DFT results

gaseous VH, name: vanadium monohydride | ωB97M-V//ωB97X-D3(BJ) | V 4s contribution to the orbital from which the electron is removed in vertical ionisation 67 % | V 3d contribution to the orbital from which the electron is removed in vertical ionisation 30 % | root-mean-square (RMS) radius of the orbital from which the electron is removed in vertical ionization 1.7 Å